Calculated properties

## antiperovskite Co$_3$CuN, boron-for-nitrogen substitution, 1 out of 8
HSE12s results
net μ$_{spin}$ per cell: 47.44 Bohr magnetons
maximum site-projected spin moment: 2.127 Bohr magnetons

## ceria (cerium(IV) oxide) (Fm-3m), germanium-for-oxygen substitution, 1 out of 32
MGGAC results
net μ$_{spin}$ per cell: 3.997 Bohr magnetons
maximum site-projected spin moment: 0.363 Bohr magnetons

## germanium-I, substitutional molybdenum dopant, 1 out of 54
r²SCAN+D3(BJ)-ATM results
net μ$_{spin}$ per cell: 2 Bohr magnetons
maximum site-projected spin moment: 1.510 Bohr magnetons

## RhBO3 (R-3c), Pt substituting for Rh, 1 in 8
DFT (r2SCAN) results
net μ$_{spin}$ per cell: 0.999 Bohr magnetons
maximum site-projected spin moment: 0.495 Bohr magnetons

## dimagnesium tricarbide (Mg$_2$C$_3$) (C2/m), tungsten-for-magnesium substitution, 1 out of 16
DFT (PBEsol) results
remark: doubtful: the moment doesn't fit the electron count, so bands are partly filled on this k-mesh
net μ$_{spin}$ per cell: 0.893 Bohr magnetons
maximum site-projected spin moment: 0.388 Bohr magnetons

## LiNbO3-type magnesium metatitanate, iridium-for-titanium substitution, 7.14% Ir doping
DFT (PBEsol) results
net μ$_{spin}$ per cell: 1 Bohr magnetons
maximum site-projected spin moment: 0.482 Bohr magnetons

## 2H-tungsten telluride, gold-for-tungsten substitution, 1 out of 8
hybrid DFT (HSE06) results
remark: doubtful
net μ$_{spin}$ per cell: 0.500 Bohr magnetons
maximum site-projected spin moment: 0.511 Bohr magnetons

## Ga$_2$Al$_3$P$_2$Sb$_3$ (R3m), neutral vacancy on the gallium sublattice (site 1 of 2), supercell of 40 atoms
DFT (r2SCAN) results
remark: doubtful: the moment doesn't fit the electron count, so bands are partly filled on this k-mesh
net μ$_{spin}$ per cell: 0.778 Bohr magnetons
maximum site-projected spin moment: 0.286 Bohr magnetons

## cesium cadmium nickel fluoride (Cs$_2$CdNiF$_6$) (Fm-3m), aluminum-for-cadmium substitution, 1 out of 4
HLE16 results
remark: not the ground state
net μ$_{spin}$ per cell: 7 Bohr magnetons
maximum site-projected spin moment: 1.634 Bohr magnetons

## Li4Ca3Si2N6 (C2/m), C substituting for N (4-fold site), 1 in 12
HLE17 results
net μ$_{spin}$ per cell: 1 Bohr magnetons
maximum site-projected spin moment: 0.381 Bohr magnetons

## strontium dialuminate (SrAl$_4$O$_7$) (C2/c), sodium-for-aluminum substitution (site 1 of 2), 1 out of 8
rMGGAC results
net μ$_{spin}$ per cell: 2 Bohr magnetons
maximum site-projected spin moment: 0.688 Bohr magnetons

## Ga$_7$P$_2$As$_5$ (I-4m2), neutral vacancy on the arsenic sublattice (site 2 of 3), supercell of 28 atoms
DFT (PBEsol) results
remark: doubtful
net μ$_{spin}$ per cell: 0.427 Bohr magnetons
maximum site-projected spin moment: 0.042 Bohr magnetons

## lead tin sulfide (Pb$_3$SnS$_4$) (Amm2), neutral antisite tin on the sulfur sublattice (next to 5 Pb), supercell of 24 atoms
r²SCAN+rVV10 results
net μ$_{spin}$ per cell: 1.999 Bohr magnetons
maximum site-projected spin moment: 0.437 Bohr magnetons

## hafnium selenide (HfSe$_5$) (Cmcm), neutral vacancy on the hafnium sublattice, supercell of 36 atoms
DFT (LDA) results
remark: doubtful
net μ$_{spin}$ per cell: 0.001 Bohr magnetons
maximum site-projected spin moment: 0.000 Bohr magnetons

## potassium gold arsenide (K$_3$Au$_3$As$_2$) (R-3m), lead-for-gold substitution, 1 out of 12
DFT (r2SCAN) results
remark: doubtful
net μ$_{spin}$ per cell: 0.333 Bohr magnetons
maximum site-projected spin moment: 0.097 Bohr magnetons

## Hf2S3Se (P3m1), As substituting for S (site 1 of 6), 4.17% As
r²SCAN+D3(BJ) results
remark: doubtful: the moment doesn't fit the electron count, so bands are partly filled on this k-mesh
net μ$_{spin}$ per cell: 0.556 Bohr magnetons
maximum site-projected spin moment: 0.172 Bohr magnetons

## metacinnabar (mercuric sulfide), iridium-for-mercury substitution, 1 out of 16
OFR2 results
remark: doubtful: the run may have ended in a false, metastable or unconverged electronic or spin state
net μ$_{spin}$ per cell: 0.001 Bohr magnetons
maximum site-projected spin moment: 0.001 Bohr magnetons

## niobium gallium fluoride (NbGaF$_6$) (R-3), zirconium-for-niobium substitution, 1 out of 4
DFT (r2SCAN) results
remark: doubtful
net μ$_{spin}$ per cell: 1 Bohr magnetons

## YFeF6, Co substituting for Fe in a sheet, 25% Co
DFT (PBEsol) results
net μ$_{spin}$ per cell: 19 Bohr magnetons
maximum site-projected spin moment: 4.053 Bohr magnetons

## beta-indium(II) selenide, vanadium-for-selenium substitution, 1 out of 16
r²SCAN+rVV10 results
remark: doubtful: the moment doesn't fit the electron count, so bands are partly filled on this k-mesh
net μ$_{spin}$ per cell: 2.778 Bohr magnetons
maximum site-projected spin moment: 2.713 Bohr magnetons

## SnGeS$_2$Se$_2$ (P2$_1$/m), indium-for-tin substitution, 1 out of 4
HLE17 results
remark: doubtful: the moment doesn't fit the electron count, so bands are partly filled on this k-mesh
net μ$_{spin}$ per cell: 0.779 Bohr magnetons
maximum site-projected spin moment: 0.199 Bohr magnetons

## 3R beta-CuCNS (R3m), tellurium-for-nitrogen substitution, 1 out of 13
DFT (LDA) results
net μ$_{spin}$ per cell: 1 Bohr magnetons
maximum site-projected spin moment: 0.272 Bohr magnetons

## gadolinium titanate (Gd$_2$Ti$_2$O$_7$) (Fd-3m), fluorine-for-oxygen substitution (next to 4 Gd), 1 out of 28
DFT (PBEsol) results
net μ$_{spin}$ per cell: 55 Bohr magnetons
maximum site-projected spin moment: 6.811 Bohr magnetons

## YZr2Ni9 (P4/mmm), neutral Y vacancy, 48-atom cell
LDA (VWN) results
net μ$_{spin}$ per cell: 0.000 Bohr magnetons
maximum site-projected spin moment: 0.000 Bohr magnetons